DFT results

| formula | symmetry | case | functional | remark | result |
|---|---|---|---|---|---|
| Mo | Im-3m, #229 | substitutional bromine atom (Br(Mo)) | DFT (r2SCAN) | - | relaxation volume in a 216-site supercell 1.6 Å³; minimum interatomic distance between the defect atom and Mo 2.75 angstrom; net atomic charge of the Br defect atom from Bader analysis -0.71 e |
| IrAl | Pm-3m, #221 | nitrogen interstitial (N(i)), another low site, N next to 4 Al and 2 Ir, 1.50 Å from the nearest ideal Ir site | DFT (r2SCAN) | the real crystal is probably full of vacancies, unlike this ideal one; rough, from a coarse k-mesh | V_rel 10.4 Å³ |
| C54 TiSi2 | Fddd | S on Si's site | DFT (r2SCAN) | not checked against measurements | V_rel -0.7 Å³; strain derivative of the formation energy under tensile biaxial strain in the (001) plane 2 meV/%; dE_f/dε (uniaxial stress ∥ [100], tensile ε > 0) 2 meV/% |
| 4H-SiC | - | fluorine–vacancy complex (F(C)–Va(C)), in its lowest form at each charge | hybrid DFT (HSE06) | not checked against measurements | defect relaxation volume for q = 0 3.9 Å³; biaxial strain coefficient of the formation energy, (001) plane, tensile strain positive, charge state q = 0 -65 meV/%; minimum ∂E_form/∂ε over orientations, uniaxial tension along [100] with lateral relaxation, charge state 0 -126 meV/%; maximum ∂E_form/∂ε over orientations, uniaxial tension along [100] with lateral relaxation, charge state 0 47 meV/% |
| 2H-AlN | - | boron–nitrogen complex (B(Al)–N(i)), in its lowest form at each charge | hybrid DFT (HSE06) | the spin is unsure; not checked against measurements | trace of the relaxation volume tensor for q = +1, EF at the VBM 1.1 Å³; relaxation volume in charge state +1 with the Fermi level at the conduction band minimum 8.1 Å³; slope of defect formation energy vs. (001) biaxial tensile strain, charge state +1, Fermi level at VBM 17 meV/%; dE_f/dε for uniaxial stress ∥ [100] (ε > 0 in tension, q = +1, EF = E_VBM, min. over orientations) -38 meV/%; formation energy change per unit tensile strain under [100] uniaxial stress, highest value over orientations, q = +1, EF at the valence band maximum 95 meV/% |
| monoclinic Ga2O3 | - | bismuth incorporated on the gallium sublattice (Bi(Ga)), in its lowest form at each charge | DFT (r2SCAN) | not checked against measurements | trace of the relaxation volume tensor for q = +2, EF at the VBM 10.7 Å³; relaxation volume in charge state +2 with the Fermi level at the conduction band minimum 25.2 Å³; slope of defect formation energy vs. (001) biaxial tensile strain, charge state +2, Fermi level at VBM -159 meV/%; dE^f/dε under [100] uniaxial tension, charge state +2, EF = EV -11 meV/% |
| β-NiAl | - | copper incorporated on the nickel sublattice (Cu(Ni)) | DFT (r2SCAN) | not checked against measurements | V_rel 2.0 Å³; strain derivative of the formation energy under tensile biaxial strain in the (001) plane -16 meV/%; dE_f/dε (uniaxial stress ∥ [100], tensile ε > 0) -5 meV/% |
| c-BN | - | hydrogen interstitial (H(i)), in the lowest form on its migration path | DFT (r2SCAN) | not checked against measurements | trace of the relaxation volume tensor for q = -1, EF at the VBM 4.7 Å³; relaxation volume in charge state -1 with the Fermi level at the conduction band minimum 4.1 Å³ |
| wurtzite GaN | - | copper incorporated on the gallium sublattice (Cu(Ga)), in its lowest form at each charge | hybrid DFT (HSE06) | not checked against measurements | defect relaxation volume for q = 0 0.3 Å³; biaxial strain coefficient of the formation energy, (001) plane, tensile strain positive, charge state q = 0 -33 meV/%; minimum ∂E_form/∂ε over orientations, uniaxial tension along [100] with lateral relaxation, charge state 0 -49 meV/%; maximum ∂E_form/∂ε over orientations, uniaxial tension along [100] with lateral relaxation, charge state 0 8 meV/% |
| rutile SnO2 | P42/mnm, #136 | indium–hydrogen complex (In(Sn)–H(i)), in its lowest form at each charge | DD-r²SCAN | not checked against measurements | trace of the relaxation volume tensor for q = +1, EF at the VBM 7.1 Å³; relaxation volume in charge state +1 with the Fermi level at the conduction band minimum 15.7 Å³ |
| diamond cubic Si | - | indium-vacancy complex (In(Si)–Va(Si)), in its lowest form at each charge | DD-r²SCAN | - | defect relaxation volume for q = 0 -11.7 Å³; (dE_f/dε_∥)_min over orientations, (001) biaxial strain, tension positive, q = 0 83 meV/%; max. slope of formation energy vs. (001) biaxial tensile strain across orientational variants of the defect, charge 0 109 meV/%; minimum ∂E_form/∂ε over orientations, uniaxial tension along [110] with lateral relaxation, charge state 0 -27 meV/%; maximum ∂E_form/∂ε over orientations, uniaxial tension along [110] with lateral relaxation, charge state 0 104 meV/% |
| zinc-blende ZnS | F-43m | O on S's site next to a vacancy of S, in the lowest form on its migration path | DFT-PBEsol | not checked against measurements | trace of the relaxation volume tensor for q = +2, EF at the VBM 3.1 Å³; relaxation volume in charge state +2 with the Fermi level at the conduction band minimum 20.6 Å³ |